{"compound": "otherwise clean Si(001)-2×1", "system": "reaction PCl2* → PCl* + Cl* (decomposition of an adsorbed fragment; the group's Cl moves to a surface Si atom that is two bonds from its site, and its P atom bonds to a surface Si atom that is two bonds from its site) at the two atoms of one dimer (Si-PCl2 and Si-Cl), 2.36 nm² cell", "method": "HSE06-D3(BJ)//r²SCAN+rVV10", "remark": "r2SCAN+rVV10 missed its lab check on barriers; a bare dimer is flat rather than buckled in some state", "activation barrier [eV]": 0.42, "reverse barrier [eV]": 1.32}
{"compound": "α-cristobalite SiO2(101) with 4.9 F per nm²", "system": "etch step (*O)SiF3 + HF(g) + HF(g) → *OH + HF(g) + SiF4(g) (HF breaking the last Si-O back bond, with a second HF as the proton's relay; once the site has reacted with 2 HF), 1.63 nm² cell", "method": "rev-vdW-DF2//r²SCAN+rVV10", "remark": "r2SCAN+rVV10 missed its lab check on barriers; a lower adsorbed state, with the proton already passed, may exist", "activation barrier (from the adsorbed state) [eV]": 1.29}